Computed values

- O-site F dopant in a-InGaZnO4, oxygen position formerly bound to gallium (1.82 Å), zinc (2.01 Å) and indium (2.11 Å): HSE06 (remark: a learned potential made the glass; not checked against measurements; one site in one model; the ion has left its site, so it's more like an interstitial near a neutral vacancy) (+1/-1) defect level below the bottom of the conduction band -0.34 eV